Computed values

Calculations on monoclinic ordered MoAs1.5P0.5 (Cm) with LAK (remark: doubtful: it includes the strain energy of another functional's geometry) yield an energy of mixing from MoP2 and MoAs2 in the C2/m structure of 1.497 meV/atom.